Simulation summary

## indium scandium oxide InSc₃O₆ (Cm)
PBEsol results
electron effective mass: 0.62 electron masses

## Cu₄ScInAl₂S₄Se₄ (C2), +2% biaxial strain in the (100) plane
PBEsol results
electron effective mass: 0.15 electron masses

## In₃Ga₂P₂As₃ (Imm2)
r2SCAN results
electron effective mass: 0.05 electron masses

## ordered Sr₀.₂₅Ca₀.₇₅S (Cmmm)
BEEF-vdW results
remark: doubtful
electron effective mass: 0.46 electron masses

## cesium aluminum sulfide CsAlS₂ (C2/c)
r2SCAN results
electron effective mass: 0.34 electron masses

## SnSe (P21/m), -2% uniaxial strain along [100]
HSE06 results
electron effective mass: 0.21 electron masses

## Cs2PbCl5Br (I4mm)
mBEEF results
electron effective mass: 0.60 electron masses

## strontium aluminum oxide SrAl₂O₄ (P2₁/m)
EV93 results
remark: doubtful
electron effective mass: 1.24 electron masses

## Li2ZnBr2I2 (P1), +1% uniaxial strain along [010]
PBEsol results
electron effective mass: 0.36 electron masses

## Sc₂Si₄O₁₁ (P1̄), +0.8% uniaxial strain along [100]
r2SCAN+rVV10 results
electron effective mass: 1.42 electron masses

## β-KrF₂, at 4 GPa
rVV10 results
electron effective mass: 0.78 electron masses

## Pb3SnTi2O9 (Pm)
revTPSS results
remark: doubtful
electron effective mass: 3.15 electron masses

## C₃₄H₁₆ (P2₁/c)
rVV10 results
electron effective mass: 1.29 electron masses

## C₂₈H₃₂CdO₉ (C2), at 1.5 GPa
rVV10 results
remark: doubtful
electron effective mass: 3.02 electron masses

## Hf₃Si₃N₈ (R3), +1.5% biaxial strain in the (0001) plane
AM05 results
electron effective mass: 0.92 electron masses

## montroydite (HgO)
r2SCAN+D3(BJ) results
electron effective mass: 1.17 electron masses

## K₃NbSe₂Te₂ (Fmm2)
TM results
electron effective mass: 0.96 electron masses

## CO₂-III (Cmce), at 6 GPa
BEEF-vdW results
electron effective mass: 1.45 electron masses

## Pb₃Be₃S₂Se₄ (Cm), +1.5% uniaxial strain along [010], other dimensions held
PBEsol+D3(BJ) results
electron effective mass: 0.61 electron masses

## anti-K2NiF4-type K₄OBr₂, +3% uniaxial strain along [110], other dimensions held
r2SCAN results
electron effective mass: 0.42 electron masses

## C₇H₄NiO₂S₇ (C2/c), at 2 GPa
HSE06+D3(BJ) results
electron effective mass: 2.80 electron masses

## barium molybdenum oxide Ba₃MoO₆ (C2/m), +2.25% shear strain between [100] and [010]
r2SCAN results
electron effective mass: 0.88 electron masses

## KMgCuS2 (P2/c)
HLE16 results
electron effective mass: 0.74 electron masses

## Ca2ScBiSn2O9 (Cmmm)
r2SCAN results
electron effective mass: 0.60 electron masses